Simulation summary

compound & case & theory & remark & result \\
\hline
clean tungsten (110) surface & MoF6 adsorbed on a full inhibitor layer of aniline (bound by aniline → C6H6N* + ½ H2; 2.0 per nm²), 1.48 nm² cell, gas at 10 Pa & transition-state theory on optB88-vdW//r2SCAN+rVV10 & not checked against measurements; with estimated vibrations & log10 of the equilibrium fractional coverage by the intact molecule, ignoring reactions (400 °C) 0.0 \\
clean ruthenium (0001) surface & tricarbonyl(trimethylenemethane)ruthenium adsorbed on a full inhibitor layer of acetylacetone (enol) (bound by Hacac → C5H7O2* + ½ H2; 2.5 per nm²), 1.57 nm² cell, gas at 10 Pa & transition-state theory on optB88-vdW//r2SCAN+rVV10 & not checked against measurements; with estimated vibrations & log10 of the equilibrium fractional coverage by the intact molecule, ignoring reactions (250 °C) -7.8 \\
amorphous SiO$_{2}$ with 4.1 OH per 100 Å² of surface & H2O adsorbed on a full inhibitor layer of 1,2,4-triazole (bound by triazole + OH* → C2H2N3* + H2O; 3.4 per nm²), 1.45 nm² cell, gas at 10 Pa & transition-state theory on rev-vdW-DF2//r2SCAN+rVV10 & r2SCAN+rVV10 missed its lab check on layers' densities and losses; one patch of a glass that a learned potential made; the slab has a lower form & log10 of the equilibrium fractional coverage by the intact molecule, ignoring reactions (250 °C) -7.3 \\
a-Si$_{3}$N$_{4}$ surface bearing 4.3 NH$_{2}$ groups and 4.3 NH groups per nm² & bis(ethylcyclopentadienyl)ruthenium adsorbed on a full inhibitor layer of 1,2,4-triazole (bound by triazole + NH2* → C2H2N3* + NH3; 3.4 per nm²), 1.16 nm² cell, gas at 10 Pa & transition-state theory on HSE06-D3(BJ)//r2SCAN+rVV10 & not checked against measurements; one patch of a glass that a learned potential made; the slab has a lower form; with estimated vibrations & log10 of the equilibrium fractional coverage by the intact molecule, ignoring reactions (250 °C) -6.1 \\